First-principles data

With rev-vdW-DF2, we obtain for adsorbed Ta(HBr)NBr₃ on ε-TaN(101̄1) (N termination) (remark: some starts fell apart, so it may be short-lived) a Ta-N bond length within the adsorbate of 1.86 Å.